Computed values

Formula & Symmetry & Functional & Direct absorption onset at α = 1 μm⁻¹ [eV] & Computed offset of the absorption onset above the band gap [eV] & Direct absorption onset at α = 10 μm⁻¹ [eV] & α$_{direct}$ at λ = 589 nm [per μm] & Ideal PCE at 0.5 μm absorber thickness (direct transitions only) [%] \\
\hline
Cl$_{2}$Mg$_{2}$S & No. 164 & r²SCAN+rVV10 shifted to the HSE06 gap & 5.52 & 0.39 & 5.98 & 0.00 & 0.0 \\